Simulation summary

formula & system & method & remark & result \\
\hline
Co/Si-terminated CoSi(100) with one Si atom 0.6 Å below the surface replaced by Ti & - & r2SCAN+rVV10 on rescaled rev-vdW-DF2 geometries & the same calculation in rev-vdW-DF2 missed its lab check on pure metals; the slab may have a lower magnetic state; the clean slab may be magnetic & ΔE$_{sub}$ (Ti from Ti(s), Si to Si(s)) -0.02 eV \\
substitutional Sb at a site 1.2 Å below the Cu(110) surface & Sb moves off-site on relaxation & r2SCAN+rVV10 on rescaled rev-vdW-DF2 geometries & the same calculation in rev-vdW-DF2 missed its lab check on pure metals & reaction energy of Sb-for-Cu substitution by SbH$_3$ gas, with 3/2 H$_2$(g) and solid Cu as by-products -1.90 eV; seg. energy (ref. like site at depth 3.7 Å, negative favors this site) -1.29 eV \\
F in place of one Sc atom 0.2 Å below the Al/Sc-terminated Al3Sc(111) surface & F relaxes off the site & r2SCAN+rVV10 on rescaled rev-vdW-DF2 geometries & the same calculation in rev-vdW-DF2 missed its lab check on pure metals & formation energy of substitutional F on the Sc site relative to HF(g) − 1/2 H$_2$(g) and Sc(s) 0.56 eV; seg. energy (ref. like site at depth 4.9 Å, negative favors this site) -1.95 eV \\
substitutional Al at a site 2.3 Å below the Pd(111) surface & - & RPBE on rescaled rev-vdW-DF2 geometries & the same calculation in rev-vdW-DF2 missed its lab check on pure metals & ΔE$_{sub}$ (Al from Al(s), Pd to Pd(s)) -2.91 eV; seg. energy (ref. like site at depth 4.5 Å, negative favors this site) -0.14 eV \\
Ag_Nb defect 3.3 Å beneath the Si-terminated (10$\bar{1}$2) surface of NbSi$_2$ & - & r2SCAN+rVV10 on rescaled rev-vdW-DF2 geometries & the same calculation in rev-vdW-DF2 missed its lab check on pure metals & ΔE$_{sub}$ (Ag from Ag(s), Nb to Nb(s)) 3.51 eV; seg. energy (ref. like site at depth 4.1 Å, negative favors this site) -0.37 eV \\
substitutional magnesium impurity on a host site 0.7 Å below the stepped (211) face of iridium & - & r2SCAN+rVV10 on rescaled rev-vdW-DF2 geometries & the same calculation in rev-vdW-DF2 missed its lab check on pure metals & ΔE$_{sub}$ (Mg from Mg(s), Ir to Ir(s)) -1.74 eV; seg. energy (ref. like site at depth 4.6 Å, negative favors this site) -1.12 eV \\
As in place of one Rh atom 0.7 Å below the stepped Rh(211) surface & - & RPBE on rescaled rev-vdW-DF2 geometries & the same calculation in rev-vdW-DF2 missed its lab check on pure metals & reaction energy of As-for-Rh substitution by AsH$_3$ gas, with 3/2 H$_2$(g) and solid Rh as by-products -1.81 eV; seg. energy (ref. like site at depth 4.5 Å, negative favors this site) -1.50 eV \\
Mo in place of one Si atom in the top plane of the Si-terminated C54-TiSi2(111) surface & axes a < b < c & BEEF-vdW on rescaled rev-vdW-DF2 geometries & the same calculation in rev-vdW-DF2 missed its lab check on pure metals; the clean surface is partly reconstructed & ΔE$_{sub}$ (Mo from Mo(s), Si to Si(s)) 1.72 eV; seg. energy (ref. like site at depth 4.4 Å, negative favors this site) 0.09 eV \\